First-principles data

According to optB88-vdW//r2SCAN+rVV10, the reaction 2 CH3SO3* → C2H6SO3* + SO3* at a full inhibitor layer of methanesulfonic acid (bound by MeSO3H → CH3SO3* + ½ H2; 5.6 per nm²) on bare TiN(100) (1.78 nm² cell) (remark: r2SCAN+rVV10 missed its lab check on layers' densities and losses) has an activation energy Ea of 2.61 eV.

At the r2SCAN+rVV10 level, the reaction Si-H* + Ru(PhEt)(Et-chd) → Si-Ru(PhEt)(Et-chd·H)* (Ru(PhEt)(Et-chd) = (1-ethyl-1,4-cyclohexadiene)(ethylbenzene)ruthenium) on (101) face of α-cristobalite (SiO2) bearing 4.9 silicon–hydrogen bonds per square nanometer (cell footprint 1.63 nm²) (remark: this method missed its lab check on barriers; a lower path may exist) shows an activation barrier relative to the adsorbed state of 1.58 eV and a transition-state energy referenced to the reactants at infinite separation of 0.95 eV.